First-principles data

[DFT-r2SCAN] La₅Sn₃Se in No. 193: Bader partial charge averaged over La sites = 1.38 e, Bader partial charge averaged over Sn sites = -1.86 e, Bader partial charge averaged over Se sites = -1.34 e
[DFT-r2SCAN] Zr(SeO₃)₂ in No. 14: Bader partial charge averaged over Zr sites = 2.77 e, Bader partial charge averaged over Se sites = 2.17 e, Bader partial charge averaged over O sites = -1.19 e